First-principles data

Q: What does r2SCAN+rVV10 give for Cs2Ni3S4 (#194)?
A: The magnitude of the Ni quadrupole coupling constant is 45.6 MHz and the highest pure quadrupole resonance frequency of nickel is 23.5 MHz.

Task: estimate the r2SCAN result for HfZrAl2 (#123).
Answer: magnitude of the Zr quadrupole coupling constant 14.8 MHz, highest pure quadrupole resonance frequency of zirconium 4.43 MHz, EFG V_zz (Al) -2.68 ×10²¹ V/m², quadrupole asymmetry parameter for aluminum 0.01, magnitude of the Al quadrupole coupling constant 9.51 MHz and highest pure quadrupole resonance frequency of aluminum 2.85 MHz

Task: estimate the r2SCAN result for Sr2Pt2GaAl (Ibam).
Answer: magnitude of the Ga quadrupole coupling constant 7.81 MHz, highest pure quadrupole resonance frequency of gallium 4.47 MHz, EFG V_zz (Al) 0.61 ×10²¹ V/m², quadrupole asymmetry parameter for aluminum 0.52, magnitude of the Al quadrupole coupling constant 2.16 MHz and highest pure quadrupole resonance frequency of aluminum 0.618 MHz

Task: estimate the r2SCAN+rVV10 result for BaSr2S3 (#164).
Answer: magnitude of the Sr quadrupole coupling constant 5.58 MHz and highest pure quadrupole resonance frequency of strontium 0.930 MHz